Calculated properties

r2SCAN run on Ir2Cu5 [C2/m] finished: cell volume per atom = 12.4 Å^3/atom
r2SCAN+rVV10 run on B2 IrAl [Pm-3m], +2.25% biaxial strain in the (110) plane finished: calculated band gap = 0.00 eV
r2SCAN+D3(BJ) run on HfPt4Se9Te [P3m1, #156] (remark: without LO-TO splitting) finished: ω_max(Γ) = 234 cm⁻¹
HSE06+BSE run on RbScZnCl6 [P312, #149] finished: binding energy E_bind of the lowest momentum-direct exciton = 1.511 eV, E_opt (first bright exciton) = 3.777 eV, n at 589 nm including e–h interaction = 1.863
rVV10 run on WSeS [P-6m2, #187], 2 + 2 superlattice finished: cell volume per atom = 19.9 Å^3/atom
PBEsol run on Zr2CN [P4mm] finished: electrical resistivity at 300 K = 16.2 μΩ-cm
PBEsol run on Al3GaP2As2 [Amm2, #38], +1.6% uniaxial strain along [100], other dimensions held finished: calculated band gap = 1.13 eV
rVV10 run on Ruddlesden-Popper Ba2ZrO4, -4.5% biaxial strain in the (001) plane, other dimensions held finished: strain energy = 71.83 meV atom⁻¹, ⟨σ_∥⟩ (tension positive) = -16.52 GPa
PBEsol run on AlB2N3 [P-4m2, #115], +1% biaxial strain in the (001) plane finished: lowest optical-branch frequency at the BZ center (negative for an imaginary mode) = 195.1 cm⁻¹
r2SCAN run on LaSF [P-6m2] finished: formation energy from the elements = -3.42 eV atom⁻¹
rev-vdW-DF2 run on CaV2O6 [C2/m], +0.5% uniaxial strain along [001] finished: strain energy = 0.069 meV atom⁻¹, uniaxial stress (+ tensile, − compressive) = 0.321 GPa
HSE06 run on Ge3S2SeTe3 [R3, #146], on the lattice of Hf3S2SeTe3 finished: mean density of states in a window of roughly ±0.2 eV centred on E_F = 0.512 states/eV per atom
HSE06+BSE run on AlSbO4 [P2/c] finished: n at 589 nm including e–h interaction = 1.988
HSE06 run on Sn3TeSe5 [R3, #146], +0.75% biaxial strain in the (0001) plane finished: calculated band gap = 0.89 eV
HSE06 run on Mg2Cd3HgSe6 [P3m1, #156] finished: calculated min. direct gap = 1.329 eV
SCAN run on SbRh3 [Pm-3m, #221], +2.4% biaxial strain in the (001) plane finished: calculated band gap = 0.00 eV
r2SCAN+D3(BJ) run on B2Ga2Al3As7 [R3m] finished: CBM effective mass = 0.12 m₀
HSE06 run on NaLi3Te2 [P-4m2, #115] finished: calculated band gap = 3.37 eV
Stillinger-Weber (force field) run on Hg2Cd2Se3Te [Pm, #6], -1.5% biaxial strain in the (100) plane (remark: without LO-TO splitting) finished: ω_max(Γ) = 243 cm⁻¹
r2SCAN run on ScNiCoIn [F-43m, #216], on the lattice of ScIrCoIn finished: lowest optical-branch frequency at the BZ center (negative for an imaginary mode) = 147.2 cm⁻¹
PET-MAD-S 1.6 (machine-learned potential) run on Na4BaP2 [R-3m] finished: lowest optical-branch frequency at the BZ center (negative for an imaginary mode) = 67.35 cm⁻¹
OFR2 run on SrOsIrSe6 [P312, #149] finished: formation energy from the elements = -0.46 eV atom⁻¹
PBEsol on HSE06 bands+SOC run on BaGeP2 [I-42d] (remark: doubtful) finished: μ_e,∥c (300 K) = 105.4 cm2/V·s
r2SCAN run on ZnSiAs2 [Pna2_1, #33] finished: formation energy from the elements = -0.27 eV atom⁻¹; vs lab value: ZnSiAs2 (I-42d): formation enthalpy -92.9 kJ/mol